SnGeO3 in R-3, holes / HSE06 with spin–orbit coupling / thermopower at 900 K for a doping level of 1e+18 cm⁻³: 552 μV/K / thermopower at 900 K for a doping level of 1e+19 cm⁻³: 356 μV/K / thermopower at 900 K for a doping level of 1e+20 cm⁻³: 173 μV/K